Mn1 Pd2 Pt1 (P4/mmm, tetragonal) was studied in PBEsol, where its lowest optical phonon at the zone centre (negative if imaginary) equals 132.8 cm⁻¹. Cu1 In4 Ni1 (P4/mmm, tetragonal) (at 6 GPa) was studied in HSE06 (remark: without LO-TO splitting), where its highest zone-center phonon equals 215 cm⁻¹. Within MS-PBEl, bcc Ta (+2.4% uniaxial strain along [111], other dimensions held) is found to have a resistivity times mean free path, ρλ (in the basal plane) of 4.230 10⁻¹⁶ Ω m², a resistivity times mean free path, ρλ (along c) of 4.150 10⁻¹⁶ Ω m², an energy relative to the unstrained cell of 8.552 meV/atom and a uniaxial stress, positive in tension of 6.525 GPa. P1 Rh1 S1 (P2_13, cubic) was studied in r2SCAN, where its highest zone-centre vibration of the computed cell equals 468.9 cm⁻¹. Within TASK, As2 S1 Te2 (R-3m, rhombohedral) is found to have a calculated band gap of 0.9 eV. Within HSE06, Hf1 Rh2 Zn1 (Immm, orthorhombic) is found to have a density of states within about 0.4 eV of the Fermi level of 0.167 states/eV per atom. Within r2SCAN, In2GaBSb2P2 (Pmm2) is found to have a formation energy of 0.0 eV per atom. O2 Si1 (P-3m1, trigonal) was studied in r²SCAN+D3(BJ), where its lattice constant a equals 2.668 Å, its density equals 3.560 g/cm³ and its mean distance to the nearest neighbour equals 1.785 Å. As measured, O2 Si1 (phase not stated) has a density of 2.65 g/cm³ (crystalline).